Computed values

## MgCdPbSiPAs3 in P1
LDA results
remark: doubtful: it includes the strain energy of another functional's geometry
E_mix (ref. Mg2PbSiPAs3 and Cd2PbSiPAs3, both P1): -1.362 meV atom⁻¹